Task: estimate the PBEsol+D3 result for orthorhombic potassium lithium antimonide KLi2Sb (space group Pmmn, No. 59).
Answer: formation energy per atom -0.60 eV/atom

Task: estimate the DFT-LDA result for trigonal CrTiSi3C5 (space group P3m1, No. 156) (biaxial ε_∥ = -0.5%, (0001) plane).
Answer: net magnetization 0.20 μB per atom

Task: estimate the DFT (PBEsol) result for Y2TeSeF2 (space group C2/m) (+1% biaxial strain in the (010) plane, other dimensions held) (remark: without LO-TO splitting).
Answer: maximum zone-center phonon frequency (no LO-TO splitting) 423 cm⁻¹

Task: estimate the DFT (r2SCAN) result for orthorhombic hafnium ruthenium titanium oxide HfRu2TiO8 (space group Cmm2, No. 35) (using the HfZr2TiO8 cell parameters).
Answer: calculated electronic band gap 0.00 eV